1. LaPt2Cd3 [P6/mmm]: r2SCAN highest zone-centre vibrational wavenumber excluding the longitudinal-optical (LO) shift 216 cm^-1, wavenumber of the softest optical phonon 46 cm^-1, vibrational frequency of lanthanum moving in phase with its own copies 78 cm^-1
2. orthorhombic BiBrCl₂ [Pnma, No. 62]: r²SCAN+rVV10 highest zone-centre vibrational wavenumber excluding the longitudinal-optical (LO) shift 278 cm^-1, frequency of the most intense Raman mode in the 120–400 cm⁻¹ range 240 cm^-1, dS/dΩ of the strongest Raman line within 120–400 cm⁻¹ 1944.9 10⁻⁹ per cm and steradian, total Raman scattering efficiency in the 120–400 cm⁻¹ range (excluding LO modes) 3940.6 10⁻⁹ per cm and steradian, peak area of the strongest Raman mode in the 120–400 cm⁻¹ region normalized to the area of the entire spectrum 31 %
3. SnClF [Pnma]: r²SCAN+rVV10 highest zone-centre vibrational wavenumber excluding the longitudinal-optical (LO) shift 359 cm^-1, frequency of the most intense Raman mode in the 120–400 cm⁻¹ range 224 cm^-1, dS/dΩ of the strongest Raman line within 120–400 cm⁻¹ 629.5 10⁻⁹ per cm and steradian, total Raman scattering efficiency in the 120–400 cm⁻¹ range (excluding LO modes) 1053.4 10⁻⁹ per cm and steradian, peak area of the strongest Raman mode in the 120–400 cm⁻¹ region normalized to the area of the entire spectrum 44 %
4. hexagonal NaBaPdH₃ [P6₃/mmc, No. 194]: r2SCAN highest zone-centre vibrational wavenumber excluding the longitudinal-optical (LO) shift 1564 cm^-1, wavenumber of the most intense infrared absorption band 278 cm^-1, relative contribution of the strongest band to the total infrared intensity 42 %, IR intensity of the strongest mode 1665 km/mol per formula unit, volume-normalized sum of all IR mode intensities 41.12 km/mol per Å³